Simulation summary

Q: What does DFT (r2SCAN) give for IrPtBe₄ (F222)?
A: The formation energy is -0.61 eV/atom.